HSE06 run on FePt4Pd (space group P4/mmm) (remark: doubtful: it includes the strain energy of another functional's geometry) finished: formation energy = -0.25 eV/atom
HISS run on La4CoBi2 intermetallic (space group #139), (100) surface plane, 5.0 Å slab (remark: doubtful: it includes the strain energy of another functional's geometry) finished: surface energy = 0.69 J/m2
r2SCAN+rVV10 run on CsMnInCl6 (cesium manganese indium chloride) (space group #149), (11-20) surface plane, 13.1 Å slab finished: ionization energy = 6.60 eV
r2SCAN run on CdZn3Se2Te2 (space group P3m1) finished: volume = 27.1 Å³/atom
LDA run on ordered BiOCl0.5Br0.5 (space group #99), Pb substituting for Bi (Pb_Bi) (site 2 of 2), substituted fraction x = 1/8 (remark: doubtful: the moment doesn't fit the electron count, so bands are partly filled on this k-mesh) finished: net spin moment of the cell = 0.772 μB, largest spin moment on one atom = 0.131 μB
HSE06 run on BaMgAg intermetallic (space group #62), (001) surface plane, 9.0 Å slab (remark: doubtful: it includes the strain energy of another functional's geometry) finished: surface energy = 0.51 J/m2
PBEsol run on YZnSn2, (100) film, about 9 Å thick, with Ge for the outermost Sn finished: work function = 3.91 eV
optB86b-vdW run on germanium ditelluride (GeTe2), (001)-cut slab, ca. 12 Å thick finished: ionization energy = 5.23 eV
HSE03 run on ZrNi5B2 (space group Immm), (100) surface, 5.1 Å film finished: calculated band gap = 0.00 eV
r2SCAN+rVV10 run on CsScS2 (cesium scandium sulfide) (space group #194), (11-20) surface plane, 5.7 Å slab finished: surface energy = 0.66 J/m2
r2SCAN run on ferrous molybdate (FeMoO4) (space group #216) finished: density of states within about 0.4 eV of the Fermi level = 0.351 states/eV per atom, spin polarisation near the Fermi level = -100 %, largest spin moment on one atom = 3.502 μB
PBEsol run on K2NaZnF6 (potassium sodium zinc fluoride) (space group #225), (110) surface plane, 5.9 Å slab finished: surface energy = 0.40 J/m2